interstitial O near the interface of SiO2 on 4H-SiC(1-100), 0.0 Å into the 4H-SiC from interface 2, bonded to 1 C + 1 Si at charge +1, bonded to 2 Si at charge -2 by TASK (remark: one site in one model; the defect moves or rebonds away from this site; the same calculation in HSE06 missed its lab check) → defect level (0/-2) above E_V of 4H-SiC 2.21 eV